Computed values

formula, space group, system, method, result, experimental value
beta-NaVO3, Pnma, -, r2SCAN meta-GGA, density 2.96 g/cm³; cohesion energy 5.35 eV per atom, "density 2.877 g/cm³ (β, metamunirite, synthetic, specific gravity)"
"solid solution of 50 mol% GaSb in GaAs, Zn-doped at a level of 10^18.17 cm⁻³, grown under hydrogen (10^−1 bar, 430 °C, anion share 0.6) and thermally annealed at 400 °C", -, -, VASP (PBEsol with hybrid band edges), log₁₀(p/cm⁻³) 18.17; acceptor binding energy 0.0165 eV; log₁₀ of the concentration of compensating charges in cm⁻³ 12.17; supersaturation expressed as a chemical potential difference -0.440 eV, -
CdP2O6 (cadmium metaphosphate), No. 15, -, r2SCAN+rVV10, magnetic moment per atom 0.00 μB/atom, -
Cu4TiS4 (copper titanium sulfide), No. 121, -, r2SCAN+rVV10, E_form -0.72 eV per atom, -
I5N4NaSr8, No. 164, -, r2SCAN+rVV10, density 4.83 g/cm³; energy above the convex hull of competing phases 13 meV atom⁻¹; cohesion energy 3.75 eV per atom, -
La2Pt2In, P4/mbm, (201) surface, r2SCAN meta-GGA, r2SCAN molecular adsorption energy of CH4 -0.19 eV; r2SCAN dissociative adsorption energy of CH4 (adjacent fragments) 0.31 eV, -
intermetallic LiPtIn2, No. 225, -, r2SCAN meta-GGA, magnetic moment per atom 0.00 μB/atom, -
BaPbTi2O6 (barium lead titanium oxide), No. 38, -, r2SCAN+rVV10, magnetic moment per atom 0.00 μB/atom, -
"10 µm of 2H-Ga3InN4, doped to 1e16 cm⁻³", -, -, DFT (PBEsol), formation energy relative to the binaries 42.6 meV atom⁻¹, -
intermetallic Hf2CoGa8, No. 123, -, r2SCAN meta-GGA, E_form -0.36 eV per atom, -
CrB-type yttrium monosilicide, No. 63, (010) surface plane, r2SCAN meta-GGA, r2SCAN molecular adsorption energy of CH4 -0.15 eV, -
"In2O3: In2O3 with 2 F and 1 H added, in charge state −1, structure 2985dd", -, -, our DFT code (PBEsol), E_rel (start = 0) 1.18 eV, -